- gas-phase reaction GeMe3(nBu) → GeMe3 + nBu: a collision-limit estimate on PBE0-D3(BJ) (remark: not checked against measurements) upper limit of log10 k∞ (k∞ in s⁻¹) at 200 °C -14.3, upper limit of log10 k∞ (k∞ in s⁻¹) at 300 °C -8.3, upper limit of log10 k∞ (k∞ in s⁻¹) at 400 °C -4.1
- gas-phase reaction Li(NEtMe) → Li + NEtMe: a collision-limit estimate on CCSD(T)//PBE0-D3(BJ) (remark: not checked against measurements) upper limit of log10 k∞ (k∞ in s⁻¹) at 200 °C -10.9, upper limit of log10 k∞ (k∞ in s⁻¹) at 300 °C -6.1, upper limit of log10 k∞ (k∞ in s⁻¹) at 400 °C -2.8
- gas-phase reaction Ti(MeCp)I3 → Ti(MeCp)I2 + I: a collision-limit estimate on PBE0-D3(BJ) (remark: not checked against measurements) upper limit of log10 k∞ (k∞ in s⁻¹) at 200 °C -5.7, upper limit of log10 k∞ (k∞ in s⁻¹) at 300 °C -1.7, upper limit of log10 k∞ (k∞ in s⁻¹) at 400 °C 1.2
- gas-phase reaction Ga(triaz)3 → Ga(triaz)2 + triaz, triaz: 1,3-diisopropyltriazenido: a collision-limit estimate on PBE0-D3(BJ) (remark: not checked against measurements) upper limit of log10 k∞ (k∞ in s⁻¹) at 200 °C -15.0, upper limit of log10 k∞ (k∞ in s⁻¹) at 300 °C -8.4, upper limit of log10 k∞ (k∞ in s⁻¹) at 400 °C -3.8
- gas-phase reaction LaCp3(NH2Me) → LaCp3 + MeNH2: a collision-limit estimate on ωB97M(2)//PBE0-D3(BJ) (remark: not checked against measurements) upper limit of log10 k∞ (k∞ in s⁻¹) at 200 °C 8.2, upper limit of log10 k∞ (k∞ in s⁻¹) at 300 °C 9.9, upper limit of log10 k∞ (k∞ in s⁻¹) at 400 °C 11.0
- gas-phase reaction YCp2(NHtBu) → YCp2 + NHtBu: a collision-limit estimate on ωB97M(2)//PBE0-D3(BJ) (remark: not checked against measurements) upper limit of log10 k∞ (k∞ in s⁻¹) at 200 °C -22.4, upper limit of log10 k∞ (k∞ in s⁻¹) at 300 °C -14.9, upper limit of log10 k∞ (k∞ in s⁻¹) at 400 °C -9.7
- gas-phase reaction [InH2(NEtMe)]2 → 2 InH2(NEtMe): a collision-limit estimate on PBE0-D3(BJ) (remark: not checked against measurements) upper limit of log10 k∞ (k∞ in s⁻¹) at 200 °C -1.3, upper limit of log10 k∞ (k∞ in s⁻¹) at 300 °C 2.4, upper limit of log10 k∞ (k∞ in s⁻¹) at 400 °C 5.0
- gas-phase reaction [Ti(OMe)4]2 → 2 Ti(OMe)4: a collision-limit estimate on ωB97M-V//PBE0-D3(BJ) (remark: not checked against measurements) upper limit of log10 k∞ (k∞ in s⁻¹) at 200 °C 9.6, upper limit of log10 k∞ (k∞ in s⁻¹) at 300 °C 11.3, upper limit of log10 k∞ (k∞ in s⁻¹) at 400 °C 12.5